According to mBEEF, HfNbSi2C4 in P3m1 has a cell volume per atom of 13 Å³ per atom.

At the HSE06 hybrid DFT level, Ca2ZnO3 in P2_1/m shows a cell volume per atom of 12 Å³ per atom.

At the vdW-DF3-opt1 level, TiNbMoAl in P4mm shows a cell volume per atom of 16 Å³ per atom.

At the r2SCAN meta-GGA level, MgHg2STe2 in P3m1 shows a cell volume per atom of 31 Å³ per atom.

According to MACE-MPA-0+D3(BJ) (machine-learned potential), ZrSe2Br2 in C2/m has a cell volume per atom of 27 Å³ per atom.

At the r2SCAN meta-GGA level, Rh4As4SeS3 in Cm shows a cell volume per atom of 17 Å³ per atom.

According to DFT (PBEsol), kesterite Ag2ZnSiS4 (uniaxial strain ε = +0.8% along [110]) has a cell volume per atom of 20 Å³ per atom.

According to DFT (PBEsol), InGa3AlAs5 in R3m has a cell volume per atom of 24 Å³ per atom.

According to AM05, Cd4SnS5 in I4/mmm (under 1 GPa pressure) has a cell volume per atom of 20 Å³ per atom.

At the r²SCAN+D3(BJ)-ATM level, NaBeP in P4/nmm shows a cell volume per atom of 15 Å³ per atom.

According to PBEsol+D3(BJ), KTlSi in P-6m2 has a cell volume per atom of 29 Å³ per atom.

According to MACE-MPA-0 (machine-learned potential), Hf2Rh in I4/mcm has a cell volume per atom of 20 Å³ per atom.